{"compound": "3-atom Bi cluster on θ-TaN(0001) with a full layer of NH in the sites of the next N", "system": "minimum-energy configuration found, non-reacted with the surface", "method": "GGA-PBEsol", "remark": "the same calculation in r2SCAN+rVV10 missed its lab check; the intact adatom is only metastable; an idealized termination", "island binding energy per atom with respect to well-separated adatoms (> 0 if bound) [eV]": 1.24, "detachment energy of one atom to an isolated adatom [eV]": 1.91}
{"compound": "6-atom Sb cluster on H-covered Si(100)-(2×1), each dimer atom bearing one H", "system": "minimum-energy configuration found, non-reacted with the surface", "method": "rev-vdW-DF2", "remark": "the same calculation in r2SCAN+rVV10 missed its lab check; rests on an intact structure that is metastable against reacting with the surface", "island binding energy per atom with respect to well-separated adatoms (> 0 if bound) [eV]": 2.03, "detachment energy of one atom to an isolated adatom [eV]": 2.65, "average binding energy per atom of the supported cluster, free-atom reference (positive = bound) [eV]": 2.51, "binding energy relative to separate adsorbed clusters of 4 and 2 atoms (positive if bound) [eV]": 1.39, "binding energy relative to separate adsorbed clusters of 3 and 3 atoms (positive if bound) [eV]": 2.85}
{"compound": "a 6-atom Bi cluster on hydroxylated monoclinic HfO2(-111), with 2.3 terminal OH and 2.3 bridging OH per nm²", "system": "lowest form found, unreacted with the surface", "method": "HSE06+D3(BJ)//r2SCAN+rVV10", "remark": "the same calculation in r2SCAN+rVV10 missed its lab check", "island binding energy per atom with respect to well-separated adatoms (> 0 if bound) [eV]": 1.46, "average binding energy per atom of the supported cluster, free-atom reference (positive = bound) [eV]": 2.35, "binding energy relative to separate adsorbed clusters of 4 and 2 atoms (positive if bound) [eV]": 0.69}
{"compound": "In_n (n = 5) on O-precovered W(110) (½ ML O in threefold hollows, 2×1 periodicity)", "system": "minimum-energy configuration found, non-reacted with the surface", "method": "GGA-PBEsol", "remark": "the same calculation in r2SCAN+rVV10 missed its lab check; a larger cell may hold a lower, longer shape; the flat form isn't level", "island binding energy per atom with respect to well-separated adatoms (> 0 if bound) [eV]": 0.01, "average binding energy per atom of the supported cluster, free-atom reference (positive = bound) [eV]": 2.74, "binding energy relative to separate adsorbed clusters of 3 and 2 atoms (positive if bound) [eV]": -0.36}
{"compound": "Nb_6 on single-layer MoTe2", "system": "minimum-energy configuration found, non-reacted with the surface", "method": "r2SCAN+rVV10", "remark": "this method missed its lab check; rests on an intact structure that is metastable against reacting with the surface", "island binding energy per atom with respect to well-separated adatoms (> 0 if bound) [eV]": 2.21, "detachment energy of one atom to an isolated adatom [eV]": 2.94, "binding energy relative to separate adsorbed clusters of 4 and 2 atoms (positive if bound) [eV]": 4.72}
{"compound": "Cu_2 cluster on low-cristobalite SiO2(101) with 4.9 single silanol groups per square nanometre", "system": "minimum-energy configuration found, non-reacted with the surface", "method": "r2SCAN+rVV10", "remark": "this method missed its lab check; the intact adatom is only metastable", "island binding energy per atom with respect to well-separated adatoms (> 0 if bound) [eV]": 1.08, "detachment energy of one atom to an isolated adatom [eV]": 2.17}
{"compound": "W_2 on hydroxylated α-Al2O3(0001) (15.3 bridging OH nm⁻²)", "system": "minimum-energy configuration found, non-reacted with the surface", "method": "r2SCAN+rVV10", "remark": "this method missed its lab check; may include a change of the surface itself; the intact adatom is only metastable; rests on an intact structure that is metastable against reacting with the surface", "island binding energy per atom with respect to well-separated adatoms (> 0 if bound) [eV]": 1.85, "detachment energy of one atom to an isolated adatom [eV]": 3.70}